Computed values

Compound, Space group, Method, Result
rubidium manganese chromium selenide (RbMnCrSe2), P3m1, DFT-HSE06, calculated E_g (direct) 0.42 eV
barium iron oxide (Ba2FeO3), Immm, DFT-HSE06, calculated E_g (direct) 2.28 eV; density 6.00 g/cc
calcio-olivine (dicalcium silicate), -, DFT-r2SCAN, calculated E_g (direct) 4.93 eV
CuLu3SiS7, P63, r2SCANh, calculated E_g (direct) 2.25 eV; density 5.11 g/cc; energy relative to the most stable decomposition products 124 meV/atom